First-principles data

rhombohedral niobium disulphide (NbS2) (R-3m), 2D sheet, number of layers: 1 by PBEsol => density of states within about 0.2 eV of the Fermi level 0.596 states/eV per atom
IrGe (Pnma), (001) surface, 12.5 Å film by r²SCAN+rVV10 (remark: doubtful: the average over energy may be far from the value at the Fermi level itself, and can even change the other way) => density of states within about 0.2 eV of the Fermi level 0.377 states/eV per atom
orthorhombic CuZnO2 (Pmma) by PBEsol => density of states within about 0.2 eV of the Fermi level 0.352 states/eV per atom
MnP-type NiSi (Pnma), (001) surface, 8.3 Å film by PBE => density of states within about 0.2 eV of the Fermi level 0.476 states/eV per atom
monoclinic calcium diantimonide (CaSb2) (P21/m) by r2SCAN => density of states within about 0.2 eV of the Fermi level 0.161 states/eV per atom
rock-salt hafnium mononitride (Fm-3m) by BLYP => density of states within about 0.2 eV of the Fermi level 0.295 states/eV per atom, mean Fermi velocity 11.23 10⁵ m/s
MnAlGe, (001) film, about 12 Å thick, with In for the outermost Al by PBE => density of states within about 0.2 eV of the Fermi level 0.488 states/eV per atom, spin polarisation near the Fermi level -16.01 %, largest spin moment on one atom 1.847 μB
Li5In4, (0001)-cut slab, around 9 Å thick, {111} surface in the parent cubic setting, substitutional Cd on the outermost Li sites by LDA (remark: doubtful) => density of states within about 0.2 eV of the Fermi level 0.235 states/eV per atom
orthorhombic TaWMo (Fmm2), (010) face, 4.5-Å-thick slab by PBEsol => density of states within about 0.2 eV of the Fermi level 1.117 states/eV per atom
cubic LiAu3 (Pm-3m), (111) face, 4.6-Å-thick slab by PBEsol (remark: doubtful) => density of states within about 0.2 eV of the Fermi level 0.202 states/eV per atom
cubic iron (Fe) (Fm-3m), (001) face, 9.1-Å-thick slab by WC (remark: doubtful) => density of states within about 0.2 eV of the Fermi level 1.065 states/eV per atom, spin polarisation near the Fermi level -5.11 %, largest spin moment on one atom 2.531 μB
hexagonal titanium diboride by PBEsol => density of states within about 0.2 eV of the Fermi level 0.125 states/eV per atom
trigonal titanium(IV) sulfide (TiS2) (P-3m1), 2D sheet, number of layers: 1 by PBE+D3(BJ) (remark: doubtful) => density of states within about 0.2 eV of the Fermi level 0.152 states/eV per atom
hexagonal NbSiC2 (P63mc), (11-20) face, 4.8-Å-thick slab by PBEsol => density of states within about 0.2 eV of the Fermi level 0.243 states/eV per atom
Pt2Ni (P-3m1), (0001) surface, 19.4 Å film by PBEsol => density of states within about 0.2 eV of the Fermi level 1.496 states/eV per atom, spin polarisation near the Fermi level -54.54 %, largest spin moment on one atom 0.964 μB
HfWC (P3m1), (11-20) surface, 6.2 Å film by PBE => density of states within about 0.2 eV of the Fermi level 0.650 states/eV per atom
monoclinic TiNbGe2Si2 (C2), (100) face, 6.5-Å-thick slab by PBEsol => density of states within about 0.2 eV of the Fermi level 0.573 states/eV per atom
Hf2Ta3C5 (Immm) by WC => density of states within about 0.2 eV of the Fermi level 0.294 states/eV per atom
Cu3Al (Pmmn), (100) surface, 4.2 Å film by r2SCAN => density of states within about 0.2 eV of the Fermi level 0.400 states/eV per atom
tetragonal Hf2TiCN2 (I4/mmm), (001) face, 13.7-Å-thick slab by PBE => density of states within about 0.2 eV of the Fermi level 0.293 states/eV per atom
Ni2SbAs (P-6m2) by LDA => density of states within about 0.2 eV of the Fermi level 0.513 states/eV per atom, mean Fermi velocity 5.944 10⁵ m/s
cubic germanium (Ge) (Ia-3), (110) face, 10.0 Å slab, dangling bonds saturated with H by PW91 (remark: doubtful) => density of states within about 0.2 eV of the Fermi level 0.021 states/eV per atom
orthorhombic zirconium diphosphide (ZrP2) (Pnma), (010) face, 3.5-Å-thick slab by r²SCAN+rVV10 => density of states within about 0.2 eV of the Fermi level 0.331 states/eV per atom
cubic V2WTi (Fm-3m), (110) face, 6.5-Å-thick slab by PBE => density of states within about 0.2 eV of the Fermi level 1.577 states/eV per atom